Computed values

When Ga3P2Sb (space group I-4m2) (at 1.5 GPa) is calculated with r²SCAN, the frequency of the lowest Γ-point optical mode (negative values denote imaginary frequencies) is 71.53 cm⁻¹, the κl,avg (300 K) is 29.28 W m⁻¹ K⁻¹, the phonon thermal conductivity κph in the plane normal to c at 300 K is 33.30 W m⁻¹ K⁻¹ and the Tr(κL)/3 at 300 K with zero isotopic mass variance is 30.54 W m⁻¹ K⁻¹.

We ran GGA-PBEsol on HgCd3Te4 (space group Amm2) (remark: without LO-TO splitting) and found that its ω_max(Γ) is 148 cm⁻¹.

We ran GGA-PBEsol on IrAl2 (space group Immm) (with the lattice vectors of NiAl2) and found that its near-Fermi-level density of states (DOS, window half-width ≈ 0.2 eV) is 0.319 states/eV per atom and its mean Fermi speed is 5.497 10⁵ m/s.

We ran HSE12 on Ag2CdSiSSe3 (space group Cm) ((001) biaxial strain, ε = -1%) and found that its calculated bandgap energy is 1.82 eV.